Within r2SCAN, an In atom (bonded to 6 O; 3.99 Å from the defect) at an O vacancy holding one H (charge -1; as H on metal; the missing O was bonded to 1 In and 2 Ga; nearest metals Ga at 1.6 Å, In at 1.7 Å, Ga at 2.1 Å, In at 3.5 Å and In at 3.6 Å) in amorphous phase of In-Ga-Zn-O with 4:1:1 cation stoichiometry (remark: such values missed their lab check, which had only other elements; a learned potential made the glass; it may ionize in a larger cell; metals trap two of the electrons, and in HSE06 such forms are almost never as stable as charge +1; the sign means little, as η is near 1) is found to have a ¹¹⁵In quadrupole coupling C_Q (eQV_zz/h) of -205 MHz and an asymmetry parameter of the nuclear quadrupole interaction of 0.90.
Within HSE06, an interstitial H atom adjacent to a Ca-for-Ga substitution in GaN (gallium nitride) (charge +1, spin 1/2, about C1 symmetry, nucleus: Ga with 4 N at 1.91 to 1.98 Å, 1.98 Å from the atom with the most spin) (remark: the isotropic part lacks core polarization) is found to have an isotropic hyperfine parameter a(⁶⁹Ga) of -85.9 MHz and a dipolar hyperfine coupling T(⁶⁹Ga) (A∥ = A$_{iso}$ + 2T) of 2.03 MHz.